full-Heusler AlHfRu2 / r²SCAN / ρ 11.20 g/cm³ / E_compound − E_competing phases 7 meV atom⁻¹ / N(E_F) 0.87 per eV per atom
ordered W0.5Mo0.5Te2 (space group Pmma) / r2SCAN+D4 / ρ 8.44 g/cm³ / E_compound − E_competing phases 14 meV atom⁻¹
HgBa3Te2F4 (space group I-4m2) / rev-vdW-DF2 / ρ 6.11 g/cm³ / E_compound − E_competing phases 1 meV atom⁻¹
HgCdPb3 (space group I4mm) / r²SCAN / ρ 11.09 g/cm³ / E_compound − E_competing phases 24 meV atom⁻¹ / cohesive energy per atom 1.97 eV per atom / N(E_F) 0.41 per eV per atom
ThPb (space group Fm-3m) / r2SCAN+rVV10 / ρ 10.86 g/cm³ / cohesive energy per atom 5.19 eV per atom / N(E_F) 0.246 per eV per atom [observed: ThPb (tetragonal, related to α-ThSi2, I41/amd): density = 12.51 g/cm³ (X-ray density, X-ray powder diffraction)]
Hg2Pd (space group Fm-3m) / GGA-PBEsol / ρ 13.11 g/cm³ / N(E_F) 0.34 per eV per atom
CoFeMnSi (space group F-43m) / r²SCAN / ρ 7.63 g/cm³ / E_compound − E_competing phases 71 meV atom⁻¹ / cohesive energy per atom 4.63 eV per atom / N(E_F) 0.30 per eV per atom
Na7S2Cl3 (space group P3m1) / r2SCAN+rVV10 / ρ 1.83 g/cm³ / cohesive energy per atom 3.14 eV per atom
Cu3NaS2 (space group Fd-3m) / r²SCAN / ρ 4.43 g/cm³ / E_compound − E_competing phases 51 meV atom⁻¹ / cohesive energy per atom 3.60 eV per atom
Zn(NH3)CN2 (space group Pna21) / r2SCAN+rVV10 / ρ 2.36 g/cm³ / E_compound − E_competing phases 8 meV atom⁻¹ / cohesive energy per atom 4.12 eV per atom
LiSiBO4 (space group I-4) / r2SCAN+rVV10 / ρ 2.80 g/cm³ / E_compound − E_competing phases -11 meV atom⁻¹ / cohesive energy per atom 6.26 eV per atom
Be3Ni4 (space group P4/mmm) / r²SCAN / ρ 6.63 g/cm³ / E_compound − E_competing phases 136 meV atom⁻¹ / cohesive energy per atom 4.55 eV per atom / N(E_F) 0.39 per eV per atom
rubidium hexafluorotantalate(V) (space group R-3) / r²SCAN / ρ 4.87 g/cm³ / E_compound − E_competing phases -58 meV atom⁻¹ / cohesive energy per atom 5.27 eV per atom
PbPr2N (space group P63/mmc) / r²SCAN / ρ 8.43 g/cm³ / E_compound − E_competing phases 50 meV atom⁻¹ / N(E_F) 0.31 per eV per atom
HfLiRbF6 (space group Pnma) / r²SCAN / ρ 4.51 g/cm³ / E_compound − E_competing phases 14 meV atom⁻¹ / cohesive energy per atom 5.25 eV per atom
Ni2ScSi3 (space group I4/mmm) / r²SCAN / ρ 4.87 g/cm³ / cohesive energy per atom 5.23 eV per atom / N(E_F) 0.373 per eV per atom